We ran a mean-field microkinetic model on rev-vdW-DF2 (worse than guessing on published processes) on the MoOCl4/(CH3)2NNH2 thermal ALD process for Mo on Mo(110) (doses: 10 Pa for 2 s then 100 Pa for 10 s, with 5 s purges) (remark: this model missed its lab check; saturation is unsure, as dense layers rebuild the surface; no growth of Mo, with solid MoCl2 favoured; that may be false, as this functional puts deposition too far uphill; not yet steady) and found that its net Mo deposition per ALD cycle at 100 °C is 0.00 atoms/nm².